Compound & Case & Theory & Remark & Length of the breaking Cl-Si bond in the transition state [Å] & Absolute value of the transition-state imaginary frequency, frozen slab [cm⁻¹] & q_Bader(ads) at the TS [e] & Zero-point energy contribution to the forward activation barrier [eV] \\
\hline
surface reaction SiH2Cl2_ad → SiH2Cl_ad + Cl_ad on Si-terminated WSi2(112) (tetragonal phase) in the presence of 12.9 coadsorbed O per nm² & 1.24 nm² cell & rev-vdW-DF2 & the barrier may be too high, as the path starts above the reactants' lowest state; the surface itself rearranges; the layer rearranges into a higher form than its reference, and a lower one may exist; may include a further rebuilding of the surface & 2.41 & 174 & -0.25 & -0.03 \\
SiHCl3* dissociation to SiHCl2* + Cl* on the (110) face of Si-terminated Mo3Si carrying 3.7 PF3 per nm² & 1.35 nm² cell & rev-vdW-DF2 & a lower path, on which other bonds change too, may exist & 2.28 & 78 & -0.24 & -0.03 \\